{"compound": "amorphous InGaZnO4 (cooled at 270 K/ps)", "system": "In atom (neighbours O at 2.06, 2.11, 2.16, 2.19 and 2.23 Å; nearest metal In at 3.22 Å; 4.35 Å from the defect) at an O vacancy (charge +1; the missing O was bonded to 3 In and 1 Ga; nearest metals In at 2.1 Å, In at 2.3 Å, Ga at 2.7 Å, In at 2.8 Å and In at 3.6 Å)", "method": "HSE06 on r2SCAN geometries", "remark": "not checked against measurements; a learned potential made the glass; it may ionize in a larger cell; this method's Ga and In couplings were 30 to 70% too small in two measured radicals; the isotropic part lacks core polarization; this form is never the stable one in HSE06", "isotropic ¹¹⁵In hyperfine coupling [MHz]": 150, "principal ¹¹⁵In hyperfine value (smallest in size) [MHz]": 148, "principal ¹¹⁵In hyperfine value (middle in size) [MHz]": 148, "principal ¹¹⁵In hyperfine value (largest in size) [MHz]": 153}